Simulation summary

- one Nb atom on a suspended graphene membrane with a four-atom pore made by removing one C and the three atoms bonded to it: r²SCAN+rVV10 (remark: this method missed its lab check) E_sheet + E_free atom − E_sheet+atom at the most stable site 6.37 eV, adsorption energy at the most stable site relative to bulk Nb, negative if more stable than the bulk 0.39 eV, relative energy of the deepest site (zero: adatom on pristine sheet) -5.13 eV